First-principles data

Q: What does GGA-PBEsol give for MgMo2CN2 (P63/mmc)?
A: The formation energy is -0.76 eV/atom.

Q: What does r²SCAN give for AgCuGa$_{2}$Se$_{4}$ (I-4)?
A: The formation energy is -0.55 eV/atom.

Task: estimate the r²SCAN result for GeNS (Pbcn).
Answer: formation energy -0.09 eV/atom

Task: estimate the r2SCAN+rVV10 result for Sr4Bi3I (Im-3m).
Answer: formation energy -1.11 eV/atom

Task: estimate the r2SCAN+rVV10 result for Br$_{4}$I$_{2}$NbTl (P1).
Answer: formation energy -0.84 eV/atom

Task: estimate the r²SCAN result for AlNaO$_{2}$ (I-42d).
Answer: formation energy -2.80 eV/atom
Experiment gives AlNaO2 (Pna21) a formation enthalpy of -273 kcal/mol, or -2.96 eV/atom (298 K).

Task: estimate the PBE0 result for LuZn2Hf2F15 (P2/c).
Answer: formation energy -3.58 eV/atom

Task: estimate the r2SCANh result for Ca$_{4}$MgS$_{5}$ (I4/mmm).
Answer: formation energy -2.30 eV/atom

Task: estimate the r2SCAN+rVV10 result for GePbSeTe (Pmn2$_{1}$).
Answer: formation energy -0.33 eV/atom

Task: estimate the r²SCAN result for CaCdZnSb2 (P3m1).
Answer: formation energy -0.55 eV/atom

Task: estimate the HSE result for IrPTe (Pbca).
Answer: formation energy -0.67 eV/atom

Task: estimate the r2SCAN+rVV10 result for HgIn2O4 (Fd-3m).
Answer: formation energy -1.47 eV/atom

Task: estimate the r²SCAN result for GdLu$_{3}$O$_{6}$ (Ia-3).
Answer: formation energy -3.82 eV/atom

Q: What does r²SCAN give for MoO$_{4}$Pt$_{2}$ (R-3m)?
A: The formation energy is -1.16 eV/atom.

Q: What does r2SCAN+U give for PtVO4 (P21/m)?
A: The formation energy is -1.56 eV/atom.

Q: What does r2SCAN+U give for CaF$_{6}$Th (P321)?
A: The formation energy is -4.33 eV/atom.

Q: What does r²SCAN give for LiMgNb$_{3}$O$_{6}$ (P6$_{3}$22)?
A: The formation energy is -2.70 eV/atom.

Task: estimate the GGA-PBEsol result for CrN$_{2}$Ta (P6$_{3}$/mmc).
Answer: formation energy -0.94 eV/atom

Task: estimate the r²SCAN result for CdOZr$_{3}$ (Cmcm).
Answer: formation energy -1.23 eV/atom

Task: estimate the r²SCAN result for RhSbTe (P2$_{1}$3).
Answer: formation energy -0.56 eV/atom

Task: estimate the r2SCAN+rVV10 result for Au$_{4}$Sn (R-3m).
Answer: formation energy 0.05 eV/atom

Task: estimate the r²SCAN result for OTa$_{3}$ (R-3c).
Answer: formation energy -0.89 eV/atom

Q: What does r2SCAN+rVV10 give for NaBiSe2 (C2/c)?
A: The formation energy is -0.83 eV/atom.

Q: What does r²SCAN give for CaBeTi2O6 (Pmc21)?
A: The formation energy is -3.20 eV/atom.

Task: estimate the LDA result for 1T-Se$_{2}$Ta.
Answer: formation energy -0.82 eV/atom

Task: estimate the r²SCAN result for Ge$_{2}$SeZn (R3m).
Answer: formation energy -0.30 eV/atom

Q: What does r²SCAN give for Bi$_{2}$LiY (P4/nmm)?
A: The formation energy is -0.73 eV/atom.

Q: What does r²SCAN give for Cd$_{3}$Li$_{2}$S$_{3}$SiTe$_{3}$ (P1)?
A: The formation energy is -0.82 eV/atom.

Task: estimate the r²SCAN result for kyanite-type Al2GeO5 (P-1).
Answer: formation energy -2.76 eV/atom

Q: What does HSE give for Al$_{4}$O$_{12}$Si$_{3}$ (I-43d)?
A: The formation energy is -2.74 eV/atom.

Q: What does vdW-DF3-opt2 give for CsRbCl (R3m)?
A: The formation energy is -1.37 eV/atom.

Q: What does r²SCAN give for Cs$_{4}$O$_{4}$Sn (Fddd)?
A: The formation energy is -1.62 eV/atom.